DFT results

SrCo₃(P₂O₇)₂ (P2₁/c, No. 14)
functional: r²SCAN+U
energy above the convex hull: 0.0 meV/atom
ρ: 3.97 g/cm^3

Li₂PtF₆ (lithium hexafluoroplatinate(IV)) (P4₂/mnm, No. 136), at 300 K
functional: DFT (r2SCAN)
median free path ℓ of the phonons that carry heat: 15 nm
median speed of heat-carrying phonons: 2.2 km/s
median relaxation time τ of the heat carriers: 5.7 ps

pyrochlore Cd₂Ru₂O₇
functional: DFT (r2SCAN)
Cd phonon band center: 115 1/cm
Ru phonon band center: 255 1/cm
O phonon band center: 410 1/cm

Ga₅P₃Se₃ (Pmm2, No. 25)
functional: DFT (r2SCAN)
frequency ω of the strongest infrared-active mode: 357 1/cm
band strength A of the most intense IR absorption: 638 km/mol
total infrared absorption intensity: 2870 km/mol
highest polar LO phonon frequency: 393 1/cm

TaNiP (Pnma), holes
functional: r²SCAN + spin-orbit coupling
remark: The undoped crystal's own electrons and holes change the coefficient by 10 μV/K or more up to 10²¹ per cm³ at 300 K, up to 10²¹ at 600 K and up to 10²¹ at 900 K, and the second set's often at heavier doping and lower temperature too. Those values hang on the overlap, and on giving electrons and holes the same relaxation time. r2SCAN can close a real gap. HSE06 gives these bands no gap
S at carrier concentration 1e+18 cm⁻³ and T = 600 K: 13 μV K⁻¹
S at carrier concentration 1e+19 cm⁻³ and T = 600 K: 14 μV K⁻¹
S at carrier concentration 1e+20 cm⁻³ and T = 600 K: 20 μV K⁻¹
S at carrier concentration 1e+21 cm⁻³ and T = 600 K: 55 μV K⁻¹

Cu3Au-type Zr₃In
functional: DFT (r2SCAN)
TCR at 300 K: 0.35 % per K
resistivity ρ at T = 77 K: 6.1 micro-ohm cm
ρ_wire (8 nm, 300 K, best of three axes): 54 micro-ohm cm
current-weighted electron mean free path at 300 K: 4.6 nm
Drude relaxation time at 300 K: 9.9 fs
electronic thermal conductivity κe at 300 K estimated using the Wiedemann-Franz law: 21 W/mK

RbCrUO₆(OH)·H₂O (P2₁/c, No. 14)
functional: DFT (r2SCAN)
mean Rb on-site force constant: 26 N/m
mean Cr on-site force constant: 991 N/m
mean U on-site force constant: 729 N/m
mean O on-site force constant: 304 N/m
mean H on-site force constant: 273 N/m

Ga₅P₃Te₂S (Pmm2, No. 25)
functional: DFT (r2SCAN)
peak center of the strongest Raman line: 104 1/cm
% of total integrated Raman intensity in the dominant peak: 38
scattering efficiency of the strongest Raman line: 5000 ×10⁻⁹ per cm per sr
Raman scattering efficiency dS/dΩ summed over all modes: 13000 ×10⁻⁹ per cm per sr
average electronic contribution to the dielectric constant: 9.14

Ba2CrF6 (Cmce)
functional: r²SCAN+U
remark: has imaginary modes
minimum phonon frequency (negative if imaginary): -47 1/cm
largest phonon frequency in the Brillouin zone: 560 1/cm
highest zone-centre LO frequency: 559 1/cm

BaHo2CuO5 (Pnma), at 600 K
functional: DFT (r2SCAN)
lattice contribution to the thermal conductivity along a within one grain of size 100 nm: 2.0 W/mK
κL along b in a single 100 nm grain: 2.3 W/mK
lattice thermal conductivity along the c axis within a single 100 nm grain: 1.7 W/mK

Ag₂AsPS₄ (P1, No. 1)
functional: r²SCAN+rVV10 and r²SCAN
remark: signs depend on the cell's orientation
piezoelectric stress coefficient e11: -0.29 C/m2
piezoelectric stress coefficient e12: -0.03 C/m2
piezoelectric stress coefficient e13: -0.08 C/m2
piezoelectric stress coefficient e14: 0.00 C/m2
piezoelectric stress coefficient e15: 0.02 C/m2
piezoelectric stress coefficient e16: 0.00 C/m2

Y₄C₃ (I-43d, No. 220), electrons
functional: r²SCAN + spin-orbit coupling
remark: The undoped crystal's own electrons and holes change the coefficient by 10 μV/K or more up to 10¹⁸ per cm³ at 900 K, and the second set's often at heavier doping and lower temperature too. Those values hang on the gap, and on giving electrons and holes the same relaxation time. r2SCAN usually makes a gap too narrow. HSE06 gives these bands a gap of 1.13 eV
S at carrier concentration 1e+18 cm⁻³ and T = 300 K: -452 μV K⁻¹
S at carrier concentration 1e+19 cm⁻³ and T = 300 K: -259 μV K⁻¹
S at carrier concentration 1e+20 cm⁻³ and T = 300 K: -101 μV K⁻¹
S at carrier concentration 1e+21 cm⁻³ and T = 300 K: -32 μV K⁻¹